{"compound": "CdBr2", "system": "Zn substituting for Cd in a sheet, 1 in 12", "method": "PBEsol+D3(BJ)", "IP [eV]": 6.95}
{"compound": "tetragonal Li₂CN₂ (100) surface", "space_group": "I4/mmm", "system": "film 7.3 angstroms in thickness", "method": "DFT-PBEsol", "IP [eV]": 4.97}
{"compound": "tetragonal NaAlSe₂ (110) surface", "space_group": "I4̄2d", "system": "film 7.0 angstroms in thickness", "method": "MVS", "IP [eV]": 5.86}
{"compound": "Li2MnTeO6", "space_group": "C2", "system": "(100) surface, 7.1 Å film", "method": "hybrid DFT (HSE06)", "IP [eV]": 8.04}
{"compound": "rhombohedral Ba₄SSe₃ (112̄0) surface", "space_group": "R3̄m", "system": "film 11.5 angstroms in thickness", "method": "DFT (r2SCAN)", "IP [eV]": 3.91}
{"compound": "trigonal LiGeBiTe₃ (112̄0) surface", "space_group": "P3m1", "system": "film 8.5 angstroms in thickness", "method": "vdW-DF3-opt2", "IP [eV]": 4.81}
{"compound": "orthorhombic BaZnO₂ (100) surface", "space_group": "Pnma", "system": "film 11.9 angstroms in thickness", "method": "PBEsol+D3(BJ)", "IP [eV]": 2.46}
{"compound": "tetragonal SrCaTi₂O₆ (100) surface", "space_group": "I4̄2m", "system": "film 5.4 angstroms in thickness", "method": "hybrid DFT (HSE06)", "IP [eV]": 6.56}
{"compound": "tetragonal Fr₂VOF₅ (100) surface", "space_group": "I4mm", "system": "film 9.5 angstroms in thickness", "method": "DFT-PBEsol", "remark": "doubtful: the cell isn't fully relaxed", "IP [eV]": 7.44}
{"compound": "InGa3N3As", "space_group": "Cm", "system": "(010) surface, 7.0 Å film", "method": "DFT (r2SCAN)", "IP [eV]": 5.31}
{"compound": "HfO2", "space_group": "C2/m", "system": "(100) surface, 10.3 Å film", "method": "DFT-PBEsol", "IP [eV]": 7.13}
{"compound": "Mo2SeTe3", "space_group": "C2/m", "system": "sheet, 2 layers", "method": "rev-vdW-DF2", "IP [eV]": 5.27}
{"compound": "Ge₈SeS₃Te₄", "system": "sheet", "method": "DFT (r2SCAN)", "remark": "doubtful", "IP [eV]": 4.24}
{"compound": "monoclinic KTlS (100) surface", "space_group": "P2₁/m", "system": "film 22.2 angstroms in thickness", "method": "DFT (r2SCAN)", "IP [eV]": 3.45}
{"compound": "rhombohedral La₂SeF₂Cl₂", "space_group": "R3̄m", "system": "sheet, 2-layer", "method": "r2SCAN+D3(BJ)", "IP [eV]": 7.03}
{"compound": "Li2O", "system": "(311) film, about 14 Å thick, with Ag for the outermost Li", "method": "rVV10", "IP [eV]": 4.97}